{"formula": "Zr5O2N", "sg": "C2/c", "xc": "DFT-r2SCAN", "intraband plasma energy at the r2SCAN level [eV]": 1.92, "ρ(300 K) for 8 nm × 8 nm wire from r2SCAN [uOhm cm]": 119.1, "r2SCAN electron-phonon resistivity at 77 K in the Ziman approximation [uOhm cm]": 14.37, "electron momentum relaxation time at room temperature (Drude model) [fs]": 9.7, "r2SCAN phonon-limited TCR at room temperature [% per K]": 0.403, "resistivity ratio of the least conductive to the most conductive direction at the r2SCAN level": 2.62}